Calculated properties

compound, symmetry, system, theory, S at carrier concentration 1e+18 cm⁻³ and T = 600 K [uV/K], S at carrier concentration 1e+19 cm⁻³ and T = 600 K [uV/K], S at carrier concentration 1e+20 cm⁻³ and T = 600 K [uV/K]
monoclinic CaZn2F6, C2/m, electrons as charge carriers, r²SCAN+SOC, -508, -312, -135